First-principles data

At the ωB97M-V//r2SCAN+rVV10 level, the reaction [C5H7O2]* + HfCp2Cl2 → Cl* + [C5H7O2]Hf(C5H5)2Cl* (HfCp2Cl2 = dichlorobis(cyclopentadienyl)hafnium) at a full inhibitor layer of acetylacetone (enol) (bound by Hacac + OH* → C5H7O2* + H2O; 3.3 per nm²), less one molecule per cell, on amorphous HfO2 with 6.7 OH per 100 Å² of surface (1.19 nm² cell) (remark: not checked against measurements; one patch of a glass that a learned potential made) shows a transition-state energy (relative to the separated reactants) of 0.45 eV, an activation barrier (from the adsorbed state) of 1.23 eV and a reaction energy (from the separated reactants to the adsorbed products) of -0.11 eV.